amorphous-phase Ga2O3, one Ar atom, most stable site in a single supercell, center 2.38 Å from the nearest unperturbed host atom, shortest guest–host distance d(Ar–O) = 2.64 Å, static | r2SCAN+rVV10 (remark: a learned potential made the glass) | harmonic wavenumber ν̃ of the highest-frequency guest mode in a rigid glass matrix 190 cm^-1 | harmonic vibrational frequency of the guest's 2nd highest mode with the glass atoms frozen 170 cm^-1 | harmonic wavenumber ν̃ of the 3rd highest guest mode in a rigid glass matrix 160 cm^-1
amorphous-phase As2Se3, one CO2 molecule, most stable site in a single supercell, center 3.07 Å from the nearest unperturbed host atom, shortest guest–host distance d(O–Se) = 3.29 Å, static | r2SCAN+rVV10 (remark: a learned potential made the glass) | harmonic wavenumber ν̃ of the highest-frequency guest mode in a rigid glass matrix 2390 cm^-1 | harmonic vibrational frequency of the guest's 2nd highest mode with the glass atoms frozen 1350 cm^-1 | harmonic wavenumber ν̃ of the 3rd highest guest mode in a rigid glass matrix 620 cm^-1 | harmonic wavenumber ν̃ of the 4th highest guest mode in a rigid glass matrix 600 cm^-1 | harmonic wavenumber ν̃ of the 5th highest guest mode in a rigid glass matrix 120 cm^-1 | harmonic wavenumber ν̃ of the 6th highest guest mode in a rigid glass matrix 100 cm^-1